First-principles data

PBE+D3(BJ) gives ScAsSe2Te (R3m, no. 160) a volume of 24.0 Å3/atom.
PET-OMAD-S (machine-learned potential) gives Ta2AsP (Imm2, no. 44) a volume of 16.3 Å3/atom.
DFT (PBE) gives Ge4Bi3SbTe10 (Pm, no. 6) a volume of 33.7 Å3/atom.
MACE-MPA-0 (machine-learned potential) predicts that FeSeS (Pmn21, no. 31) has a volume of 14.8 Å3/atom.
PET-OMAD-S (machine-learned potential) predicts that TaZr3Si2Ge2 (Fmmm, no. 69) has a volume of 17.5 Å3/atom.
DFT (PBEsol) predicts that In6Cd6ZnMg3 (P1, no. 1) has a volume of 22.0 Å3/atom.
MACE-MPA-0+D3(BJ) (machine-learned potential) predicts that zirconium(IV) sulfide (Pca21, no. 29) has a volume of 19.4 Å3/atom.
PET-MAD-S 1.6 (machine-learned potential) gives Cu2ZrP2 (P-3m1) a volume of 15.4 Å3/atom.
PET-MAD-S 1.6 (machine-learned potential) gives ScInN2 (P4/mmm) a volume of 12.0 Å3/atom.
DFT (PBE) predicts that AgCoSiGe (Pmc21, no. 26) has a volume of 15.4 Å3/atom.
DFT (PBE) gives SnGe (R-3m, no. 166) a volume of 30.2 Å3/atom.
DFT-LDA predicts that Sc3La (Pm-3m, no. 221) has a volume of 24.9 Å3/atom.
SevenNet-l3i5 (machine-learned potential) predicts that Ba4F4I3Cl (I4mm, no. 107) has a volume of 29.7 Å3/atom.
MACE-MPA-0 (machine-learned potential) predicts that lutetium orthoniobate (P21, no. 4) has a volume of 12.0 Å3/atom.
PET-OMAD-S (machine-learned potential) gives SiSn (Fm-3m) a volume of 21.7 Å3/atom.
r2SCAN meta-GGA predicts that VZrN2 (R-3m, no. 166) has a volume of 10.4 Å3/atom.